- Al at the Σ3 (111)[1-10] symmetric tilt grain boundary in bcc W, 1.44 solute atoms per nm²: r2SCAN (remark: this method missed its lab check) segregation energy from its most stable site in bulk W (negative if bound) (most stable site) -0.44 eV